[r2SCAN+rVV10 with HSE06 band edges] InGaAlSb3 (space group Imm2), Si on Ga's site, in the growth that favours it most: defect formation energy with EF halfway between the VBM and CBM = 0.84 eV
[CCSD(T) embedded in RPA+] tin(II) oxide (SnO), vacancy-mediated N diffusion on the O sublattice, tetragonal, q=+1 (remark: this method missed its lab check): energy barrier for diffusion within the (0 0 1) plane = 1.14 eV
[r2SCAN+rVV10] HgCdSe₂ (1 0 0) surface (space group Pmn2₁, No. 31), terminated by HgCdSe₂ over HgCdSe₂, from the bulk band edges: CBM depth below vacuum = 5.46 eV
[HSE06] stannic sulfide (SnS₂) (space group Fd3̄m, No. 227), Nb-for-Sn substitution (Nb_Sn) (remark: further charges may be stable): (0/+) donor level above the valence band = 1.27 eV, donor ionization energy (0/+) = 0.81 eV, acceptor ionization energy (−/0) = 1.66 eV, (−/0) acceptor level below the conduction band = 0.42 eV